compound, space group, system, functional, remark, result
non-crystalline MgSiO3, -, "one N2 molecule, at one cell's bottleneck, in a ring of 3 Mg, 3 Si and 6 O atoms, centred 1.86 Å from the nearest atom of the undisturbed glass, closest contact N to O 2.41 Å, at the transition state", r2SCAN+rVV10, "a learned potential made the glass; bonds of the glass change; one of the path's saddles is unconfirmed, so the barrier may be too low; a lower path may be missing", harmonic wavenumber ν̃ of the highest-frequency guest mode in a rigid glass matrix 2420 cm-1; 2nd highest harmonic frequency of the guest (host atoms fixed) 380 cm-1; harmonic vibrational frequency of the guest's 3rd highest mode with the glass atoms frozen 310 cm-1; 4th highest harmonic vibrational wavenumber of the guest in the rigid glass 240 cm-1; 5th highest harmonic vibrational wavenumber of the guest in the rigid glass 210 cm-1
O_i near the a-Al2O3/a-InGa3Zn2O8 interface, -, "on the a-InGa3Zn2O8 side, 6.9 Å from interface 2, bonds: 2 O at charge +2, 1 Ga and 2 In at charge -2", DFT-HSE06, one site in one model; this method missed its lab check, "Hubbard U of the defect level, U_eff, with q = +1 as the middle charge state 0.36 eV"
Sn_i in amorphous HfO2, -, "q = +3, E_F = E_g/2 above the VBM, average of the lowest-energy sites of all cells", PBEsol on r2SCAN geometries, not checked against measurements; a learned potential made the glass; the glass settled further in some cells, incorporation energy with respect to bulk Sn 1.94 eV; formation energy with μ_Sn set to the energy of an isolated Sn atom -1.63 eV
low-density amorphous InGaZnO4 (4.75 g/cm³) with one O atom replaced by Cl, -, -, DFT-r2SCAN, a learned potential made the glass; not checked against measurements; the sites that gave a value needn't be typical, "standard deviation over sites of the Fermi level, counted upwards from the conduction band minimum, at which the ion takes two electrons and parts into a neutral O vacancy and a distant ion (charge +1) 0.23 eV"
one He atom on free-standing monolayer hexagonal BN containing one divacancy, -, at the vdW adsorption minimum, r2SCAN+rVV10, -, total spin magnetic moment 0.00 μB
amorphous Ga-Zn oxide (Ga:Zn = 1:1), -, "O atom (bonded to 2 Ga and 1 Zn; 2.92 Å from the defect) at interstitial H (charge -1; as H on metal; nearest metals Ga at 1.6 Å, Zn at 2.1 Å, Ga at 2.9 Å, Zn at 3.0 Å and Zn at 3.3 Å)", DFT-r2SCAN, "such values missed their lab check; a learned potential made the glass; usually not the lowest form at this charge; the sign means little, as η is near 1", ¹⁷O QCC (C_Q) -4.94 MHz; quadrupole asymmetry parameter η 0.94
diamond (C), -, "point defect Se_C, charge -1, spin 1/2, about Cs symmetry, nucleus: C with 4 C at 1.51 to 1.55 Å, 3.78 Å from the atom with the most spin, mean of 2 alike", r2SCAN on HSE06 geometries, this charge is never the stable one; probably depends on the cell's size, site spin magnetisation (Voronoi-cell integration) 0.012 electrons
layered hexagonal (held flat) Zn0.67Mg0.33O with Al on 8.33% of the cation sites and compensating vacancies on 4.17% of the cation sites, -, "stress-free, one quasi-random Zn26Mg16Al4O48 cell", r2SCAN+rVV10, -, average effective coordination number of O 4.4; average bond length of O 2.002 Å
fluorinated (-111) facet of m-HfO2 (θ_F = 18.3 nm⁻²), -, "Hf atom (bonded to 3 N and 5 C, and to F of the surface) of intact adsorbed HfCp(NMe2)3, surface coverage 0.76 nm⁻²", r2SCAN ΔSCF on r2SCAN+rVV10 geometries, "its lab check passed, but had no case like this; the surface is metastable, as it has a lower form; its calibration, in a metal, may not carry over; a bond of the surface opens; less sure for a transition metal in a compound", "E_B(Hf 4f7/2) (adsorbate-free surface E_vac = 0, calibrated to one experimental line) 22.54 eV"
reaction Al(EtCp)(CH3)* → Al(EtCp)* + CH3* on Al/Ru-terminated RuAl(110), -, -, rev-vdW-DF2, -, "d(Al–C) at the transition state for the bond being cleaved 2.53 Å; ν_imag of the transition state (magnitude, slab frozen) 158 cm-1; net Bader charge of the adsorbate at the transition state 0.12 e; ZPE correction to E_a,fwd -0.02 eV"
Cl/Si(100)-(2×1) with Cl-Si-Si-Cl dimers, -, "etch step FNO(g) → F (held as an anion, near the surface but with no covalent bond to it) + NO (near the surface, with no covalent bond to it), with none of the surface's bonds parted, where the NO is held as a cation (the first reaction of FNO near the Si-Si back bond of (*Si)2(*SiCl)SiCl), computational cell spanning 1.18 nm² in the surface plane", HSE06-D3(BJ)//r2SCAN+rVV10, not checked against measurements, E_ads of the reactant (negative if bound) 0.05 eV; E(product) − E(separated reactants) 0.04 eV
the first transition state in the aqueous cleavage of the Si-N bond of Si(OH)3-NHSiF3 (a cluster model of silicon nitride) by water (helped by H3PO4), -, "3 further explicit waters, etchant at 1 mol/L, associative path; at this point: Si-O forms and H transfer", ωB97M-V/SMD//B3LYP-D4, -, Wiberg bond index of the Si–N bond to the leaving group 0.49; IAO partial charge of the central Si 1.85 e; intrinsic atomic orbital (IAO) charge of the departing nitrogen -1.10 e; Wiberg bond index (WBI) for the incipient Si–O bond 0.41
a Si dangling bond (backed by three Si) near the interface of HfO2 on Si(001), -, "0.7 Å into the Si from interface 2, the lower (001) face of Si against HfO2, total charge 0, reaction: Si-H + HF → Si-F + H2", DFT-r2SCAN, one path at one site in one model; not checked against measurements, activation energy of the forward reaction 1.55 eV; reverse reaction barrier 2.31 eV; reaction energy (negative = exothermic) -0.77 eV
amorphous In-Zn-O with In:Zn = 2:1, -, "O atom (neighbours Zn at 2.12 Å (which has 4 O), In at 2.12 Å (6 O), In at 2.19 Å (6 O), In at 2.30 Å (6 O)), defect-free, melt-quenched sample 6, broadened by 1 eV, energy scale aligned to the experimental peak of ZnO", r2SCAN with half a core hole, not checked against measurements; a learned potential made the glass, cross section at the 1st of 3 maxima in the O K-edge NEXAFS spectrum 1.22 Mb; O K-edge XAS peak cross-section (peak 2 of 3) 1.07 Mb; absolute height of the 3rd of 3 oxygen K-edge absorption peaks 0.65 Mb
the aqueous reaction H2O2 + Ge(GeH3)3(OGeH3) → H2O + Ge(GeH3)2(OGeH3)2, -, "undissociated molecules at 1 mol/L in pure water, no explicit solvent", r2SCAN-D4/SMD//B3LYP-D4, checked against only a few measurements, free energy of reaction ΔG_r (T = 25 °C) -359.0 kJ/mol
Ru(0001) (clean), -, "band of the symmetric N-H stretch of NH2 bonded to N and Ru (one mode per cell) at the reacting site after the step N2H4 → NHNH2* + H* (N2H4 dissociates at a bond to H), cell covering 1.0 square nanometres", rev-vdW-DF2, not checked against measurements; the product may have lower forms, out-of-plane IR intensity per cell 1.2 km/mol
single Au adatom at a close-packed step of V(110), -, -, transition-state theory on PBEsol, the same calculation in r2SCAN+rVV10 missed its lab check on barriers, hop frequency per pathway along the bottom of the step at 25 °C 5.6e+06 s⁻¹; hop frequency per pathway along the bottom of the step at 100 °C 6.8e+07 s⁻¹; hop frequency per pathway along the bottom of the step at 250 °C 1.2e+09 s⁻¹; hop frequency per pathway along the bottom of the step at 400 °C 5.8e+09 s⁻¹
"aqueous cleavage of the Si-C bond of Si(OH)-CH2 at a corner of the cage Si4(CH2)6, whose other corners bear H (a cluster model of SiC) by water", -, "explicit solvation +3 H2O, pure water, dissociative mechanism", r2SCAN-D4/SMD//B3LYP-D4, "this method missed its lab check; no saddle was found, so a constrained structure stands in for it", ΔG‡(TS2) with respect to the separated reactants for Si–O bond formation at 25 °C 94.6 kJ/mol
CC(O)CC(CF2)O adsorbed on Al/Cu-terminated η2-CuAl(001) (axes b < c < a), -, -, r2SCAN+rVV10//rev-vdW-DF2, the same calculation in rev-vdW-DF2 missed its lab check, "formation energy relative to CH4(g), H2O(g), HF(g) and H2(g) 9.25 eV"
amorphous In-Zn oxide (In:Zn = 1:1), -, "In atom (with a share of the trapped electrons; neighbours O at 2.14, 2.15 and 2.21 Å; nearest metal Zn at 2.75 Å; 3.14 Å from the defect) at interstitial H (charge -1; as a hydroxyl; nearest metals Zn at 2.5 Å, Zn at 2.7 Å, In at 2.8 Å, In at 2.8 Å and In at 3.0 Å)", LAK on r2SCAN geometries, "such values missed their lab check, which had only other elements; a learned potential made the glass; it may ionize in a larger cell; metals trap two of the electrons, and in HSE06 such forms are almost never as stable as charge +1", ¹¹⁵In quadrupolar coupling constant C_Q 308 MHz; quadrupole asymmetry parameter η 0.83
ZrSiO4, I41/amd, "P on Si's site next to a vacancy of O, charge 0, spin 1/2, about Cs symmetry, nucleus: Si with 4 O at 1.62 to 1.63 Å, 7.3 Å from the atom with the most spin", PBEsol on HSE06 geometries, -, site spin magnetisation (Voronoi-cell integration) 0.002 electrons
gas-phase abstraction Mo((CH3)3CN)2Cl2 + H → Mo((CH3)3CN)2Cl + HCl, -, -, transition-state theory with Eckart tunneling on r2SCAN-D4//ωB97X-D3(BJ), "not checked against measurements; overstated, as the saddle lies below the reactants", common logarithm of the high-pressure limiting rate coefficient in cm³ molecule⁻¹ s⁻¹ at 100 °C -8.8; common logarithm of the high-pressure limiting rate coefficient in cm³ molecule⁻¹ s⁻¹ at 200 °C -9.0; common logarithm of the high-pressure limiting rate coefficient in cm³ molecule⁻¹ s⁻¹ at 300 °C -9.3; common logarithm of the high-pressure limiting rate coefficient in cm³ molecule⁻¹ s⁻¹ at 400 °C -9.5
clean InN(10-10) surface, -, "neutral B atom on In's site, cell cross-section 1.61 nm² parallel to the surface", rev-vdW-DF2//r2SCAN+rVV10, r2SCAN+rVV10 missed its lab check, "ΔE_seg(L6→L1, the top layer), negative for favourable segregation -2.33 eV; energy change on moving the atom from the sixth layer to the second layer -0.98 eV; energy change on moving the atom from the sixth layer to the third layer -0.19 eV; E_seg, 6th → 4th layer (negative if favorable) -0.15 eV"
ligand exchange [Hf(C6H4O2)(OH)4]²⁻ + C6H6O2 → [Hf(C6H4O2)2(OH)2]²⁻ + 2 H2O in water, -, "ligand, in any protonation state: catecholate", PBE0-D3(BJ)/SMD//B3LYP-D4 with no outer waters, "not checked against measurements, and ωB97M-V/SMD's mean absolute error on binding constants is 9.3 log units", log10(K_eq) at T = 25 °C 10.3